Computed values

With DD-RSH-CAM, we obtain for the Mn_Hf defect in HZO in P21, monoclinic (an ordered alloy) a Mn–O nearest-neighbour bond length for charge -1 of 1.92 Å, a displacement of Mn from the lattice site in charge state -1 of 0.23 Å, a Mn–O nearest-neighbour bond length for charge -2 of 2.09 Å, a displacement of Mn from the lattice site in charge state -2 of 0.11 Å, a Mn–O nearest-neighbour bond length for charge -3 of 2.13 Å and a displacement of Mn from the lattice site in charge state -3 of 0.14 Å.